GGA-PBEsol run on cubic MnFePtAl (F4̄3m) finished: lowest optical phonon at the zone centre (negative if imaginary) = 188.9 cm⁻¹
LDA run on rhombohedral Sb₃As (R3̄m), +1.5% isotropic strain within the (0001) plane finished: lowest optical phonon at the zone centre (negative if imaginary) = 48.08 cm⁻¹
GGA-PBE run on SnSe₂ (stannic selenide), two-dimensional structure, uniaxially strained in-plane by -1.2%, normal to a shortest lattice vector finished: lowest optical phonon at the zone centre (negative if imaginary) = 104.0 cm⁻¹
GGA-PBE run on MoSe₂ (molybdenum(IV) selenide), two-dimensional structure, under an in-plane biaxial strain of -0.5% finished: lowest optical phonon at the zone centre (negative if imaginary) = 162.8 cm⁻¹
MACE-MPA-0 (machine-learned potential) run on tetragonal Ba₂O₃ (I4₁md) finished: lowest optical phonon at the zone centre (negative if imaginary) = 25.98 cm⁻¹
r²SCAN run on Tl2PdCl4 (P4/mmm) finished: lowest optical phonon at the zone centre (negative if imaginary) = 33.73 cm⁻¹
GGA-PBEsol run on tetragonal MgP₂O₆ (magnesium metaphosphate) (P4₂/mnm) finished: lowest optical phonon at the zone centre (negative if imaginary) = 125.0 cm⁻¹, mean electronic relative permittivity = 3.738, long-wavelength refractive index (mean over directions) = 1.933, birefringence (extraordinary less ordinary index) = 0.047; vs measured: MgP2O6 (amorphous): refractive index 1.4974 (at 546.06 nm, melt-quenched glass)
optB88-vdW run on ReSSe (R3m) finished: lowest optical phonon at the zone centre (negative if imaginary) = 159.6 cm⁻¹
PET-OMat-S (machine-learned potential) run on orthorhombic Ga₂AlAs₃ (Imm2), +0.8% axial strain in the [010] direction finished: lowest optical phonon at the zone centre (negative if imaginary) = 76.18 cm⁻¹
PET-OMat-S+D3(BJ) (machine-learned potential) run on rhombohedral ordered BiSbS₁.₅Se₁.₅ (R3m) finished: lowest optical phonon at the zone centre (negative if imaginary) = 18.10 cm⁻¹
rVV10 run on orthorhombic Sn₂BiNbO₆ (Pmm2) finished: lowest optical phonon at the zone centre (negative if imaginary) = -167.3 cm⁻¹
GGA-PBEsol run on monoclinic ordered ScGa₀.₅Al₀.₅O₃ (Cm) finished: lowest optical phonon at the zone centre (negative if imaginary) = 42.89 cm⁻¹
r²SCAN run on hexagonal VN (vanadium(III) nitride) (P6₃/mmc) finished: lowest optical phonon at the zone centre (negative if imaginary) = 281.3 cm⁻¹
MACE-MPA-0 (machine-learned potential) run on trigonal MnCoPd (P3m1) finished: lowest optical phonon at the zone centre (negative if imaginary) = 48.63 cm⁻¹
LDA run on monoclinic GeSi₅ (P2/m), P = 3 GPa finished: lowest optical phonon at the zone centre (negative if imaginary) = 77.54 cm⁻¹
GGA-PBEsol run on rhombohedral Na₂Li₂OSe (R3̄m) finished: lowest optical phonon at the zone centre (negative if imaginary) = -245.3 cm⁻¹
SevenNet-0 (machine-learned potential) run on rhombohedral NaHNb₂O₆ (R3) finished: lowest optical phonon at the zone centre (negative if imaginary) = -1549 cm⁻¹
PET-OMat-S (machine-learned potential) run on rhombohedral Zr₃TaC₄ (R3̄m) finished: lowest optical phonon at the zone centre (negative if imaginary) = 100.5 cm⁻¹
PET-OMAD-S (machine-learned potential) run on trigonal ordered Ga₀.₅Al₀.₅Sb (P3m1), -1.5% biaxial strain parallel to (101̄0), zero out-of-plane strain finished: lowest optical phonon at the zone centre (negative if imaginary) = 28.85 cm⁻¹
GGA-PBEsol run on WC-type tantalum monoarsenide finished: lowest optical phonon at the zone centre (negative if imaginary) = 248.2 cm⁻¹
BLYP run on corundum-type diindium trisulfide, +2.4% biaxial strain parallel to (0001), zero out-of-plane strain finished: lowest optical phonon at the zone centre (negative if imaginary) = 45.88 cm⁻¹
MACE-MPA-0 (machine-learned potential) run on cubic TiTaRuCu (F4̄3m), P = 4 GPa finished: lowest optical phonon at the zone centre (negative if imaginary) = 110.8 cm⁻¹
PET-OMat-S (machine-learned potential) run on monoclinic GaAl₂BN₄ (Cm) finished: lowest optical phonon at the zone centre (negative if imaginary) = 82.68 cm⁻¹
RPBE run on gamma-molybdenum monocarbide (P6̄m2), P = 12 GPa finished: lowest optical phonon at the zone centre (negative if imaginary) = 554.2 cm⁻¹